First-principles data

We ran DFT (r2SCAN) on Pd9Si2 (Pnma) (at 300 K) and found that its frequency ω at which the normalized cumulative κL reaches 50% is 42 cm⁻¹ and its frequency ω at which the normalized cumulative κL reaches 90% is 111 cm⁻¹.
We ran r²SCAN with spin–orbit coupling on Mg2Pt3O8 (C2/m, monoclinic) and found that its intrinsic carrier concentration at 900 K is 1.2e+16 cm^-3.
When Na3LiWO5 (P-1, triclinic) is calculated with DFT (r2SCAN), the rms displacement of W along the a axis at 298 K is 0.073 Å, the rms displacement of W along the b axis at 298 K is 0.064 Å, the root-mean-square displacement of tungsten along the c axis at 298 K is 0.077 Å, the rms displacement of O along the a axis at 298 K is 0.083 Å, the rms displacement of O along the b axis at 298 K is 0.081 Å and the root-mean-square displacement of oxygen along the c axis at 298 K is 0.090 Å.
When LaNbO4 (I41/a) (at 300 K) is calculated with DFT (r2SCAN), the cubic anharmonic force as a percentage of the harmonic force at classical thermal displacements is 15, the percent of heat-carrying phonon scattering due to four-phonon processes is 4 and the tunnelling contribution as a percentage of thermal conductivity is 14.
We ran r²SCAN+rVV10 on NiPtS4 (P2/m, monoclinic) (at 300 K) and found that its median heat-carrier MFP is 170 nm, its median heat-carrier speed is 3.2 km s⁻¹ and its median lifetime of heat-carrying phonons is 46 ps.
We ran HSE06 with spin–orbit coupling on hole-type charge carriers in Ca(OH)2-II and found that its Seebeck coefficient at room temperature and a carrier concentration of 1e+18 cm⁻³ is 720 μV/K, its Seebeck coefficient at room temperature and a carrier concentration of 1e+19 cm⁻³ is 522 μV/K, its Seebeck coefficient at room temperature and a carrier concentration of 1e+20 cm⁻³ is 326 μV/K and its Seebeck coefficient at room temperature and a carrier concentration of 1e+21 cm⁻³ is 148 μV/K.
When naldrettite (Pd2Sb) is calculated with r²SCAN with spin–orbit coupling (remark: The undoped crystal's own electrons and holes change the coefficient by 10 μV/K or more up to 10²¹ per cm³ at 300 K, up to 10²¹ at 600 K and up to 10²¹ at 900 K, and the second set's often at heavier doping and lower temperature too. Those values, of which some even have their sign reversed, hang on the overlap, and on giving electrons and holes the same relaxation time. HSE06 gives these bands no gap), the ratio of a-axis electrical conductivity to relaxation time at room temperature without doping is 220 ×10¹⁸ per Ω m s, the ratio of a-axis electrical conductivity to relaxation time at 600 K without doping is 230 ×10¹⁸ per Ω m s, the ratio of a-axis electrical conductivity to relaxation time at 900 K without doping is 230 ×10¹⁸ per Ω m s, the b-axis electrical conductivity per relaxation time σ/τ of the undoped material at room temperature is 170 ×10¹⁸ per Ω m s, the b-axis electrical conductivity per relaxation time σ/τ of the undoped material at 600 K is 170 ×10¹⁸ per Ω m s and the b-axis electrical conductivity per relaxation time σ/τ of the undoped material at 900 K is 170 ×10¹⁸ per Ω m s.
When electron carriers in bismutocolumbite (BiNbO4) is calculated with HSE06 with spin–orbit coupling, the Seebeck coefficient at room temperature and a carrier concentration of 1e+18 cm⁻³ is -632 μV/K, the Seebeck coefficient at room temperature and a carrier concentration of 1e+19 cm⁻³ is -435 μV/K, the Seebeck coefficient at room temperature and a carrier concentration of 1e+20 cm⁻³ is -249 μV/K and the Seebeck coefficient at room temperature and a carrier concentration of 1e+21 cm⁻³ is -101 μV/K.
We ran r²SCAN+U and HSE06 on SrV4O10 (Cm, monoclinic) and found that its single-crystal elastic constant C46 is 2.7 GPa.
We ran DFT (r2SCAN) on Nb2O2(Se2O5)(SeO3)2 (Pc) and found that its Raman shift Δν̃ of the most intense peak is 669 cm⁻¹, its area percentage of the strongest Raman peak is 14, its differential Raman cross section per unit volume of the strongest line is 690 ×10⁻⁹ per cm per sr, its summed Raman efficiency ΣS_i (all peaks) is 5000 ×10⁻⁹ per cm per sr and its average high-frequency dielectric constant ε∞ is 4.20.
We ran DFT (r2SCAN) on OsGa3 (P4_2/mnm, tetragonal) and found that its rms vibrational amplitude of osmium along a single axis at T = 0 K is 0.026 Å and its rms vibrational amplitude of gallium along a single axis at T = 0 K is 0.043 Å.
When Ba3Mn2HfO9 (P63/mmc) (at 600 K) is calculated with r²SCAN+U, the phononic part of the thermal conductivity is 3.2 W m⁻¹ K⁻¹, the phonon thermal conductivity of the isotopically pure crystal is 3.2 W m⁻¹ K⁻¹, the lattice thermal conductivity κL for 100 nm grains is 2.5 W m⁻¹ K⁻¹, the phonon thermal diffusivity is 1.1 mm²/s, the heat capacity at constant volume (Cv) is 2.93 MJ/(m³ K) and the mode-heat-capacity-weighted average anharmonic linewidth as a percentage of frequency is 3.0.
We ran DFT (r2SCAN) on NaSr4Sb3O12 (P21/c) and found that its average on-site IFC (Na) is 103 N/m, its average on-site IFC (Sr) is 109 N/m, its average on-site IFC (Sb) is 573 N/m and its average on-site IFC (O) is 193 N/m.
We ran DFT (r2SCAN) on AgTi3S6 (P-31c, trigonal) and found that its (1/ρ)(dρ/dT) at room temperature is 0.38 % per K, its volume resistivity at 77 K is 14 μΩ-cm, its 8 nm wire resistivity at room temperature along the best of three axes is 99 μΩ-cm, its current-weighted electron mean free path at room temperature is 3.3 nm, its Drude relaxation time at room temperature is 9.7 fs and its Wiedemann–Franz estimate of κe at room temperature is 7.3 W m⁻¹ K⁻¹.
When Hf2RuPdSb2 (I-42d) (at 600 K) is calculated with DFT (r2SCAN), the cubic anharmonic force as a percentage of the harmonic force at classical thermal displacements is 18, the percent of heat-carrying phonon scattering due to four-phonon processes is 5 and the tunnelling contribution as a percentage of thermal conductivity is 6.
We ran r²SCAN+rVV10 and r²SCAN on KAuSe (Cmcm, orthorhombic) and found that its electron Fröhlich coupling constant is 1.46, its polaron binding energy E_pol (electron) is 24 meV, its electron polaron effective mass is 0.49 m_0, its hole–LO-phonon Fröhlich coupling αh is 2.15, its Eb (hole polaron) is 36 meV and its m* (hole polaron) is 1.2 m_0.
When hole-type charge carriers in SrTi2O5 (Cmcm, orthorhombic) is calculated with HSE06 with spin–orbit coupling, the Seebeck coefficient at 600 K and a carrier concentration of 1e+18 cm⁻³ is 702 μV/K, the Seebeck coefficient at 600 K and a carrier concentration of 1e+19 cm⁻³ is 504 μV/K, the Seebeck coefficient at 600 K and a carrier concentration of 1e+20 cm⁻³ is 306 μV/K and the Seebeck coefficient at 600 K and a carrier concentration of 1e+21 cm⁻³ is 125 μV/K.
When MgZn2-type ZrRe2 is calculated with PBEsol with spin–orbit coupling, the bulk resistivity at room temperature is 92 μΩ-cm.
We ran HSE06 with spin–orbit coupling on electrons in KSbP2S6 (P21) and found that its Seebeck coefficient at room temperature and a carrier concentration of 1e+18 cm⁻³ is -643 μV/K, its Seebeck coefficient at room temperature and a carrier concentration of 1e+19 cm⁻³ is -444 μV/K, its Seebeck coefficient at room temperature and a carrier concentration of 1e+20 cm⁻³ is -248 μV/K and its Seebeck coefficient at room temperature and a carrier concentration of 1e+21 cm⁻³ is -77 μV/K.
We ran r²SCAN and r²SCAN+rVV10 on C5H9N2O8Y (C222_1, orthorhombic) and found that its highest infrared-active longitudinal optical mode frequency is 3481 cm⁻¹.
We ran DFT (r2SCAN) on LaGa2Al2 (I4/mmm, tetragonal) and found that its bulk resistivity at room temperature is 21 μΩ-cm.
When ZrTiSe4 (P2/m, monoclinic) is calculated with r²SCAN with spin–orbit coupling (remark: The undoped crystal's own electrons and holes change the coefficient by 10 μV/K or more up to 10¹⁹ per cm³ at 300 K, up to 10²⁰ at 600 K and up to 10²⁰ at 900 K, and the second set's often at heavier doping and lower temperature too. Those values hang on the overlap, and on giving electrons and holes the same relaxation time. r2SCAN can close a real gap. HSE06 gives these bands a gap of 0.23 eV), the Seebeck coefficient α (undoped, direction of maximum σ, T = 300 K) is 18 μV/K, the Seebeck coefficient α (undoped, direction of maximum σ, T = 600 K) is -8 μV/K, the Seebeck coefficient α (undoped, direction of maximum σ, T = 900 K) is -15 μV/K, the zero-doping Seebeck coefficient at room temperature in the second most conductive principal direction is 9 μV/K, the zero-doping Seebeck coefficient at 600 K in the second most conductive principal direction is 16 μV/K and the zero-doping Seebeck coefficient at 900 K in the second most conductive principal direction is 13 μV/K.
When CaMg30VO32 (P4/mmm, tetragonal) is calculated with r²SCAN+U, the rms vibrational amplitude of calcium along a single axis at T = 0 K is 0.039 Å, the rms vibrational amplitude of magnesium along a single axis at T = 0 K is 0.047 Å, the rms vibrational amplitude of vanadium along a single axis at T = 0 K is 0.036 Å and the rms vibrational amplitude of oxygen along a single axis at T = 0 K is 0.051 Å.
We ran DFT (r2SCAN) on Cu2ZnSiTeS3 (Cm, monoclinic) (at 600 K) and found that its single-grain lattice thermal conductivity κl (a axis, 100 nm grain) is 1.6 W m⁻¹ K⁻¹, its b-axis lattice thermal conductivity of a single 100 nm grain is 1.5 W m⁻¹ K⁻¹ and its lattice thermal conductivity along the c axis within a single 100 nm grain is 1.5 W m⁻¹ K⁻¹.
When hole-type charge carriers in CaY2Te4 (P2/m, monoclinic) is calculated with HSE06 with spin–orbit coupling, the (PF/τ)_max (300 K, abs(S) ≥ 100 μV/K) is 3.6 ×10¹⁰ W/(m K² s).
When BaTiOF4 (Pbcm, orthorhombic) (at 300 K) is calculated with DFT (r2SCAN), the phonon frequency below which 50% of the heat is carried for a grain size of 100 nm is 66 cm⁻¹ and the phonon frequency below which 90% of the heat is carried for a grain size of 100 nm is 586 cm⁻¹.
When hole-type charge carriers in K3NO4 (Pnma, orthorhombic) is calculated with HSE06 with spin–orbit coupling (remark: The holes are so heavy that they may hop rather than move in bands, which the calculation assumes), the Seebeck coefficient at 900 K and a carrier concentration of 1e+18 cm⁻³ is 894 μV/K, the Seebeck coefficient at 900 K and a carrier concentration of 1e+19 cm⁻³ is 696 μV/K, the Seebeck coefficient at 900 K and a carrier concentration of 1e+20 cm⁻³ is 498 μV/K and the Seebeck coefficient at 900 K and a carrier concentration of 1e+21 cm⁻³ is 298 μV/K.
We ran r²SCAN+U on Mg3CoO4 (Cmmm) (at 300 K) and found that its single-grain lattice thermal conductivity κl (a axis, 100 nm grain) is 15 W m⁻¹ K⁻¹, its b-axis lattice thermal conductivity of a single 100 nm grain is 13 W m⁻¹ K⁻¹ and its lattice thermal conductivity along the c axis within a single 100 nm grain is 17 W m⁻¹ K⁻¹.
We ran PBEsol+U on γ-Ni2SiO4 and found that its frequency of the most intense IR-active phonon is 786 cm⁻¹, its infrared intensity IIR of the strongest IR-active phonon is 3189 km/mol, its total integrated IR intensity is 4917 km/mol and its highest infrared-active longitudinal optical mode frequency is 920 cm⁻¹.
We ran r²SCAN+rVV10 on OsO3F2 (P2_1/c, monoclinic) (at 300 K) and found that its frequency ω at which the normalized cumulative κL reaches 50% is 36 cm⁻¹ and its frequency ω at which the normalized cumulative κL reaches 90% is 122 cm⁻¹.
When Ba2SrCr2O8 (P1, triclinic) is calculated with r²SCAN+U (remark: has imaginary modes), the most negative vibrational frequency of the lattice is -24 cm⁻¹, the maximum phonon frequency is 916 cm⁻¹ and the highest zone-center longitudinal optical phonon frequency is 906 cm⁻¹.
We ran r²SCAN with spin–orbit coupling on hole-type charge carriers in CaGeSe2 (Pm, monoclinic) (remark: The undoped crystal's own electrons and holes change the coefficient by 10 μV/K or more up to 10¹⁸ per cm³ at 900 K, and the second set's often at heavier doping and lower temperature too. Those values hang on the gap, and on giving electrons and holes the same relaxation time. r2SCAN usually makes a gap too narrow. HSE06 gives these bands a gap of 1.05 eV) and found that its Seebeck coefficient at 900 K and a carrier concentration of 1e+18 cm⁻³ is 556 μV/K, its Seebeck coefficient at 900 K and a carrier concentration of 1e+19 cm⁻³ is 421 μV/K, its Seebeck coefficient at 900 K and a carrier concentration of 1e+20 cm⁻³ is 241 μV/K and its Seebeck coefficient at 900 K and a carrier concentration of 1e+21 cm⁻³ is 103 μV/K.